Computed values

DFT-PBEsol predicts that Cd<sub>2</sub>MgS<sub>4</sub>Zn(11-20) (space group R3m, rhombohedral) (film thickness 8.0 Å) has an electron affinity χ of 4.00 eV.

DFT-PBEsol predicts that a neutral Au vacancy (next to 2 Au and 6 Sn) in AuCuSn2 (space group P-3m1) (36-atom cell, from the pure elements) has an E<sub>f</sub> of 0.56 eV.

DFT-PBEsol predicts that Ag<sub>4</sub>Au(10-11) (space group R-3m, rhombohedral) (film thickness 7.4 Å) has a DOS near E<sub>F</sub> (about ±0.2 eV) of 0.276 states/eV per atom.

SCAN+rVV10 gives CuSbSe<sub>3</sub>Sn(010) (space group P2<sub>1</sub>/m, monoclinic) (film thickness 8.0 Å) (remark: doubtful: it includes the strain energy of another functional's geometry) a surface energy per unit area of 0.30 J/m2.

DFT-HSE06 gives a neutral B vacancy defect in a sheet of BSe (36 atoms per supercell) (remark: doubtful) a total spin moment per cell of 0.000 μB and a largest local magnetic moment (spin contribution) of 0.000 μB.

DFT-r2SCAN predicts that BiNSr<sub>3</sub>(11-20) (space group P6<sub>3</sub>/mmc, hexagonal) (film thickness 14.5 Å) has a mean nearest-neighbour (NN) spacing of 2.697 Å, a height difference between the highest and lowest nuclei in the film of 13.88 Å and a minimum distance between any two atoms of 2.421 Å.

r2SCAN+D4+SOC predicts that Bi at the Te position in InSTe (space group Cmcm, orthorhombic) (1 out of 12) (remark: doubtful: it includes the strain energy of another functional's geometry) has an energy of substitution of 0.38 eV.

DFT-HSE06 predicts that Hf<sub>2</sub>N<sub>2</sub>O(010) (space group P2<sub>1</sub>/m, monoclinic) (film thickness 5.1 Å) has a computed direct band gap of 2.392 eV.

HSE03 gives Ge at the Sn position in Au<sub>2</sub>PtSn<sub>3</sub> (space group R-3c, rhombohedral) (1 out of 12) a DOS near E<sub>F</sub> (about ±0.4 eV) of 0.306 states/eV per atom.

DFT-r2SCAN predicts that F<sub>6</sub>MgTi (space group R-3, rhombohedral) (remark: doubtful: the cell may not be fully relaxed) has an a of 5.424 Å and a c-axis lattice parameter of 13.31 Å.

DFT-r2SCAN predicts that the (110) surface of Ti5Co3Al2 (space group P4/mmm) (6.1 Å film) (remark: doubtful) has a surface energy per unit area of 2.04 J/m2.

DFT-PBEsol predicts that a neutral Pt vacancy defect in PtS<sub>2</sub> (space group Fd-3m, cubic) (S-rich case, periodic cell with 24 atoms) (remark: doubtful: the cell, or its vacuum, may be too small for this result) has an E<sub>f</sub> of 2.67 eV.